Simulation summary

In/Ta(100) (single adatom) was studied in r2SCAN+rVV10, where its distance to the nearest Ta atom (at its lowest site) equals 2.91 Å, its height above the clean surface's outermost atom (at its lowest site) equals 1.72 Å, its Bader charge (at its lowest site) equals -0.56 e and its magnitude of its Hirshfeld spin moment (at its lowest site) equals 0.00 μB.